DFT results

[GGA-PBE] HgCdSTe in P3m1, +2% biaxial strain in the (0001) plane: energy relative to the unstrained cell = 5.052 meV/atom, mean in-plane stress, positive in tension = 1.256 GPa